formula  symmetry  case  theory  remark  result
RuSi  Pm-3m  Na migration by the vacancy mechanism, on Ru's site, paired with a vacancy of Ru  r2SCAN meta-GGA  -  Bader charge of Na in the lowest-energy configuration 0.75 e; m_Na, lowest-energy state 0 Bohr magnetons; relaxation volume in the lowest-energy state -0.3 Å3; minimum Na-Si distance in the ground state 2.59 angstrom; minimum Na-Ru distance in the ground state 2.91 angstrom
interstitial hydrogen close to the interface of a HfO₂/SiO₂ bilayer on (001)-oriented Si₀.₇₅Ge₀.₂₅ biaxially strained to the Si lattice constant  -  0.1 Å into the Si0.75Ge0.25 from interface 1, the upper (001) face of Si0.75Ge0.25 against SiO2, bonded to 1 Ge + 1 Si at charge +1, bonded to 1 Si at charge -1  HSE06 hybrid DFT  one site in one model  total spin magnetization in charge state 0 1 Bohr magnetons; H–Si bond length, the shortest bond of the H atom, in charge state 0 1.481 angstrom; partial charge of the hydrogen atom from intrinsic atomic orbitals, charge state 0 -0.14 e; Hirshfeld spin moment of the Ge atom carrying the most spin, charge state 0 0.44 Bohr magnetons
P-capped Si(001)-2×1, clean  -  neutral Sb atom on Si's site, 2.36 nm² cell  r2SCAN+rVV10  a carrier lies partly on the slab's underside; includes a rearrangement of the surface  change in the cell's outward dipole (with Sb in the third atomic layer (under a dimer row), from the slab with Sb in the ninth atomic layer) 0.11 e Å
Cl/Ge(100)-(2×1) (two Cl per dimer, one on each atom)  -  one impact of a neutral 25 eV Ar atom, incident along the normal, aimed at a point 0.1 Å from the highest Ge atom, on a line that passes 0.70 Å from Cl 2.0 Å above the top and 0.10 Å from Ge at the top, slab at 0 K  r2SCAN+rVV10 on r2SCAN geometries  not checked against measurements; not converged with the k-mesh; one trajectory, not a mean  ΔE from the pre-impact slab and free projectile to the relaxed slab and everything that left it, at rest 6.06 eV
C  Fd-3m  Be on C's site next to N on C's site, charge +1, spin 1, about C3v symmetry, nucleus: N with 3 C at 1.51 Å and 1 Be at 1.59 Å, part of the defect, 2.75 Å from the atom with the most spin  HSE06 hybrid DFT  -  isotropic hyperfine parameter A_iso of ¹⁴N -1.41 MHz; dipolar hyperfine coupling T of ¹⁴N (A∥ = A_iso + 2T) -0.10 MHz; e²Qq/h (¹⁴N) -4.91 MHz; η_Q 0.00; atomic spin population (Voronoi partitioning) 0.007 electrons; net s-electron spin within the atom's projector augmented-wave sphere -0.001 electrons
AlN(101̄0) slab with a single H adsorbed on every top-layer N and a single NH₂ on every top-layer Al  -  band of the N-C stretch of CH2 bonded to C and N (mixed with the N-C stretch of CH3 bonded to N; 2 modes per cell) at the reacting site after the step N-H* + Hf(NEtMe)4 → N-Hf(NEtMe)3* + HNEtMe, 0.9 nm² cell  DFT (PBEsol)  not checked against measurements; the product may have lower forms; rough, from few k-points  in-plane infrared intensity I_x + I_y per cell 110 km/mol
α-As₂Se₃  -  Gd_{As}, on the 4e site with 3 Se neighbours at a mean 2.42 Å  DD-RSH-CAM  this charge state isn't settled  r_min(Gd–Se), charge state q = +2 2.83 angstrom; displacement of Gd from the lattice site in charge state +2 1.23 angstrom; r_min(Gd–Se), charge state q = 0 2.80 angstrom; displacement of Gd from the lattice site in charge state 0 0.79 angstrom; r_min(Gd–Se), charge state q = -2 2.85 angstrom; displacement of Gd from the lattice site in charge state -2 0.77 angstrom
AlAs (F-43m) with Zn on 3.12% of the Al sites (6.8×10²⁰ cm⁻³)  -  periodic array of neutral dopants, at the undoped r2SCAN lattice, no spin-orbit coupling  r2SCAN meta-GGA  not checked against measurements  doped-to-undoped band velocity ratio at the Fermi surface, corrected for supercell band folding 0.99; retained spectral weight (unfolded band, Fermi surface) 84 %; Zn-derived fraction of the band at the Fermi level E_F 4.1 %; projected weight of the undoped band on the atom to be replaced, at the Fermi surface 0.5 %
antiparallel bilayer of MoGe2N4 in AbBcBbA BaAcAaB stacking  -  sites lettered from the bottom, anions in capitals  DFT-LDA  not checked against measurements  VBM energy with the top-side vacuum level set to zero -5.584 eV; CBM vs. vacuum (top surface) -4.705 eV
non-crystalline In–Ga–Zn oxide with [In]:[Ga]:[Zn] = 2:3:1  -  In atom (bonded to 5 O; 2.50 Å from the defect) at an O vacancy with one H 6.0 Å away (charge -1; as H on metal; the missing O was bonded to 1 In and 2 Ga; the metals nearest to the vacant site are In at 2.0 Å, Zn at 2.3 Å, Ga at 2.5 Å, Ga at 3.0 Å and In at 3.1 Å)  r2SCAN meta-GGA  such values missed their lab check, which had only other elements; a learned potential made the glass; it may ionize in a larger cell; metals trap two of the electrons, and in HSE06 such forms are almost never as stable as charge +1  ¹¹⁵In nuclear quadrupole coupling constant (C_Q) 142 MHz; asymmetry parameter η of the electric field gradient tensor 0.89
a-GaZnO (Ga:Zn = 2:1)  -  Zn atom (bonded to 4 O; 3.37 Å from the defect) at an O vacancy holding one H (charge -1; as H on metal; the missing O was bonded to 2 Ga and 1 Zn; nearest metals Ga at 1.6 Å, Zn at 1.8 Å, Ga at 3.1 Å, Zn at 3.4 Å and Ga at 3.5 Å)  LAK on r2SCAN geometries  such values missed their lab check; a learned potential made the glass; metals trap two of the electrons  ⁶⁷Zn NQCC (C_Q) 30.6 MHz
metathesis reaction Ti(CH₃)Cl₃ + SiH₂I₂ → Ti(CH₃)Cl₂I + SiH₂ClI in the gas phase  -  -  ωB97M-V//ωB97X-D3(BJ)  -  ratio of the Eckart tunneling-corrected to the uncorrected rate constant for the highest TS at 100 °C 1; ratio of the Eckart tunneling-corrected to the uncorrected rate constant for the highest TS at 200 °C 1; ratio of the Eckart tunneling-corrected to the uncorrected rate constant for the highest TS at 300 °C 1; ratio of the Eckart tunneling-corrected to the uncorrected rate constant for the highest TS at 400 °C 1